Computed values

* tetragonal Ga<sub>2</sub>AlP<sub>3</sub> in I-4m2, biaxially strained by +0.75% in the (001) plane: GFN1-xTB (tight binding) (remark: without LO-TO splitting) highest zone-center phonon 380 cm⁻¹